Computed values

## monoclinic GeAs
r2SCAN+D4 results
vacuum level offset ΔE_vac between the two sides of an isolated layer: 0.00 eV

## monoclinic Ge2Te3 in C2/m
r2SCAN+rVV10 results
vacuum level offset ΔE_vac between the two sides of an isolated layer: 0.00 eV

## rhombohedral BiSbTeSe2 in R3m
r2SCAN+rVV10 results
vacuum level offset ΔE_vac between the two sides of an isolated layer: 0.64 eV